[DFT-r2SCAN] AlNi (Pm-3m, cubic), hafnium diffusion via vacancies, from substitutional Hf on the Ni sublattice plus an Ni vacancy, the most stable pair having Hf on an Al site: magnetic moment of Hf (at the transition state) = 0 μB, relaxation volume (at the transition state) = 18.2 Å³, shortest Hf-Ni distance (at the transition state) = 2.40 Å, shortest Hf-Al distance (at the transition state) = 2.73 Å